Calculated properties

PBE0-D3(BJ)//ωB97X-D3(BJ) gives the gas-phase dissociative electron attachment e⁻ + NbF2Cl3 → NbF2Cl2 + Cl⁻ (remark: not checked against measurements) a thermodynamic threshold energy at 0 K of -0.31 eV.
HSE06 predicts that Ge on Si's site next to a vacancy of O in α-quartz SiO2 [P3221] (charge +1, spin 1/2, about C1 symmetry, nucleus: Si with 4 O at 1.61 to 1.62 Å, 3.11 Å from the atom with the most spin) (remark: this charge is never the stable one; the isotropic part lacks core polarization) has a smallest-magnitude principal value of the ²⁹Si hyperfine tensor of -25.9 MHz, a middle principal silicon-29 HFC value by magnitude of -25.9 MHz and a ²⁹Si A-tensor eigenvalue of greatest magnitude of -32.9 MHz.
r2SCAN predicts that an O atom (bonded to 4 In; 2.58 Å from the defect) at interstitial H (charge -1; as H on metal; nearest metals In at 1.9 Å, In at 2.0 Å, Ga at 2.8 Å, In at 3.0 Å and In at 3.1 Å) in a-InGaZnO (In:Ga:Zn = 4:1:1) (remark: not checked against measurements; a learned potential made the glass; usually not the lowest form at this charge; without the cell's charged background, about 0.2 eV higher per unit of positive charge; with the core hole its sign may differ) has an initial-state O 1s binding energy relative to the average for oxygen in the defect-free film of 0.44 eV and an O 1s binding energy shift in the initial-state approximation, relative to the same atom without the defect of -0.24 eV.
PBE0-D3(BJ)//ωB97X-D3(BJ) predicts that gaseous CH⁻ (triplet, anion of: methylidyne) (remark: the singlet is spin-contaminated, so the true gap is probably about twice this) has a singlet energy relative to the triplet (without ZPE) of 0.35 eV.
r²SCAN+rVV10//rev-vdW-DF2 gives the reaction Ir(acac)3* → Ir(CH3C(O)CC(CH3)O)(acac)2* + H* on Ir(111) precovered with 23.6 B per nm² (1.61 nm² cell, acac: acetylacetonate) (remark: this method puts whole depositions too far uphill; the surface itself rearranges; the layer rearranges into a higher form than its reference, and a lower one may exist; the search may have missed a lower arrangement of the layer) an energy of reaction with all species adsorbed separately of -3.23 eV.
r²SCAN+rVV10 gives a Nb adatom on Mo(110) (remark: this method missed its lab check on metal adatoms) an E_b of the adatom relative to the free atom (negative = bound) of -5.981 eV.
r²SCAN+rVV10 gives the reaction Zr* + 4 F* → Zr vacancy + ZrF4(g) at a top Zr atom (originally bonded to 6 F) on ZrF4 (β polymorph), (100) surface (simulation cell with a 1.54 nm² cross-section parallel to the surface) (remark: not checked against measurements) an E_des of the etch product of 3.45 eV.
CCSD(T)//ωB97X-D3(BJ) predicts that electron attachment to an isolated AsCl2(SH) molecule with dissociation into neutral AsCl2 and the SH⁻ anion (remark: not checked against measurements) has a thermodynamic threshold energy at 0 K of 0.22 eV.
r2SCAN predicts that an O atom (bonded to 1 In and 2 Ga; 3.64 Å from the defect) at an O vacancy holding one H (charge -1; as H on metal; the missing O was bonded to 1 In and 2 Ga; nearest metals Ga at 1.8 Å, In at 2.1 Å, Ga at 2.7 Å, In at 3.2 Å and Zn at 3.3 Å) in a-InGaZnO (In:Ga:Zn = 2:1:1) (remark: such values missed their lab check; a learned potential made the glass; it may ionize in a larger cell; metals trap two of the electrons, and in HSE06 such forms are almost never as stable as charge +1; includes a lasting rearrangement of the glass) has an electric quadrupole coupling constant C_Q of the O-17 nucleus of 4.48 MHz and an asymmetry η_Q of the quadrupole coupling tensor of 0.73.
r²SCAN with semicore states predicts that an O atom (bonded to 1 In and 2 Ga at 1.85 to 2.14 Å) in a-InGaZnO (In:Ga:Zn = 4:2:3) (defect-free, melt-quenched sample 6) (remark: such values missed their lab check; a learned potential made the glass) has an electric quadrupole coupling constant C_Q of the O-17 nucleus of 4.84 MHz.
r2SCAN predicts that an O atom (neighbours Zn at 2.00 Å (which has 4 O), Zn at 2.02 Å (4 O), Zn at 2.08 Å (4 O), In at 2.15 Å (5 O); 2.62 Å from the defect) at interstitial H (charge -1; as H on metal; nearest metals Zn at 1.8 Å, In at 1.9 Å, Zn at 2.7 Å, Ga at 2.7 Å and In at 2.8 Å) in low-density amorphous structure of InGaZnO4 at 5.24 grams per cubic centimetre (remark: not checked against measurements; a learned potential made the glass; usually not the lowest form at this charge; includes a lasting rearrangement of the glass; without the cell's charged background, about 0.2 eV higher per unit of positive charge; with the core hole its sign may differ) has an initial-state O 1s binding energy relative to the average for oxygen in the defect-free film of -0.41 eV and an O 1s binding energy shift in the initial-state approximation, relative to the same atom without the defect of -0.37 eV.
PBEsol ΔSCF on r²SCAN+rVV10 geometries gives a Cl atom (bonded to 3 Zn of the surface) of the adsorbed product of the step MoO2Cl* → MoO2* + Cl* (earlier: MoO2Cl2 dissociates at its bond to Cl) on unfunctionalized (10-10) face of ZnO in the wurtzite structure (0.75 nm⁻² coverage) (remark: not checked against measurements; the product may have lower forms) a Cl 2p3/2 binding energy minus that of Cl bonded to Mo in gaseous MoO2Cl2 of -2.13 eV.
r²SCAN-D4//ωB97X-D3(BJ) gives formation of a rearranged RhI2⁺ ion via e⁻ + RhI3 → RhI2⁺ + I + 2e⁻ in the gas phase (remark: not checked against measurements; includes a large, rough spin-orbit shift; a ground state's spin is unsure) a thermodynamic threshold energy at 0 K of 10.77 eV.
PBEsol on r²SCAN+rVV10 geometries gives a freestanding (011)-oriented monoclinic ZrO2 (P21/c) thin film with a thickness of 8 cation layers (biaxial strain ε = -1.5%, bare surfaces) (remark: not checked against measurements) a surface energy σ (mean of both faces, relative to the equally strained crystal) of 1.51 J/m², an energy relative to the unstrained bulk monoclinic (P21/c) phase of 444.8 meV per cation, a ΔE_bulk of the parent crystal at the same strain vs. the strain-free m-phase (P21/c) of 11.7 meV per cation and an abs. face-to-face vacuum-level offset of 0.00 eV.
r²SCAN on r²SCAN+rVV10 geometries gives the reaction Al-N + NH3 → Al-NH2 + H-N of one molecule with one Al-N bond in AlN glass (one Al–N bond (1.86 Å, chosen for a low saddle-point energy), Al under attack 4-fold coordinated by N, leaving N 4-fold by Al at 86°, 107° and 162° to the bond) (remark: barely checked against measurements; a learned potential made the glass; other bonds change too; probably about 0.2 eV too low, to judge by coupled cluster on molecules; the search is unsure in glasses with a metal; the attacked bond doesn't fully break) a ΔE‡ (relative to the separated gas molecule and glass) of 0.33 eV.
B2GP-PLYP-D3(BJ)//ωB97X-D3(BJ) predicts that the gas-phase EI fragmentation pathway SiCl3(NH3) + e⁻ → SiCl2(NH3) + Cl⁺ + 2e⁻ (remark: not checked against measurements) has a thermodynamic threshold energy at 0 K of 15.15 eV.
r²SCAN+rVV10 gives the reaction [Cl]* + Ru(EtCp)2 → EtCp* + [Cl]Ru(EtCp) (Ru(EtCp)2 = bis(ethylcyclopentadienyl)ruthenium) at a full inhibitor layer of dichlorodimethylsilane (bound by SiMe2Cl2 → SiC2H6Cl* + Cl*; 1.7 per nm²), less one molecule per cell, on bare TiN(100) (1.78 nm² cell) (remark: not checked against measurements) a transition-state energy relative to the separated reactants of 0.92 eV, an E_a from the adsorbed state of 2.31 eV and a ΔE, separated reactants → separated products of 2.70 eV.
PBEsol on r²SCAN geometries gives an Cu atom inserted into amorphous Y2Si2O7 (average of the lowest-energy sites of the cells) (remark: not checked against measurements; a learned potential made the glass) a (1+/2+) level relative to the valence band maximum of 0.96 eV and a (1-/1+) level relative to the valence band maximum of 3.07 eV.
r²SCAN+rVV10 predicts that W-site Ta in free-standing 2H-WTe2 single layer (remark: not checked against measurements) has a formation energy of the neutral defect, referenced to bcc Ta and bcc W of -0.86 eV.
r²SCAN ΔSCF on r²SCAN+rVV10 geometries predicts that a C atom (in C6H17N3Si; bonded to 3 H and N; C-N 1.47 Å; one of 4 alike) of reacted SiH(NMe2)3 (split into C6H18N3Si (on W) and H (on W)) on pristine tungsten (110) substrate (0.88 nm⁻² coverage) (remark: not checked against measurements; other products may be lower) has a chemical shift ΔE_b of the C 1s core level, vacuum-referenced by adding the adsorbate-free surface's work function, relative to C bound to 3 H and N in an isolated HSi(NMe2)3 molecule of -0.57 eV, an initial-state part of the C 1s shift (relative to C bonded to 3 H and N in gaseous SiH(NMe2)3, after adding the adsorbate-free surface's work function) of 1.64 eV and a final-state (screening) part of the C 1s shift (relative to C bonded to 3 H and N in gaseous SiH(NMe2)3, after adding the adsorbate-free surface's work function) of -2.21 eV.
PBE0-D3(BJ) on a saddle from the learned potential OrbMol-v2 gives gas-phase SiH2Cl2 activation by CuI through oxidative addition to yield CuH(SiHCl2)I (remark: not checked against measurements; DFT didn't confirm this saddle) a transition-state electronic energy relative to the separated reactants (triplet path) of 231.7 kJ/mol.
r²SCAN+rVV10 predicts that an isolated slab of 12 cation layers cleaved from bulk α-Al2O3 (corundum, R-3c) along the (0001) plane (Miller indices referred to a 4.8 × 4.8 × 13.0 Å cell, clean surface) (remark: not checked against measurements) has a mean QTAIM charge of the cations in cation plane 1 from the surface (top and bottom averaged) of 2.48 e, a mean QTAIM charge of the cations in cation plane 2 from the surface (top and bottom averaged) of 2.52 e, a mean QTAIM charge of the cations in cation plane 3 from the surface (top and bottom averaged) of 2.52 e, a mean QTAIM charge of the cations in cation plane 4 from the surface (top and bottom averaged) of 2.52 e, a mean QTAIM charge of the cations in cation plane 5 from the surface (top and bottom averaged) of 2.52 e and a mean QTAIM charge of the cations in cation plane 6 from the surface (top and bottom averaged) of 2.52 e.
rev-vdW-DF2 predicts that c-CH(SiI2)CHCHCHCH on CoSi(100) with mixed Co/Si termination (remark: a bond is so stretched that an adsorbate may be little more than its pieces) has a Bader net charge Q_ads of -0.75 e, a work function change upon adsorption at one adsorbate per 1.17 nm² of -0.44 eV and a highest harmonic vibrational frequency of the adsorbate of 3088 cm^-1.
r²SCAN-D4//ωB97X-D3(BJ) predicts that the gas-phase dissociative electron attachment e⁻ + Zr(SH) → Zr + SH⁻ (remark: not checked against measurements; a ground state's spin is unsure; an atom's spin-orbit lowering may be too small; the neutral has a lower form) has a thermodynamic threshold energy at 0 K of 1.67 eV.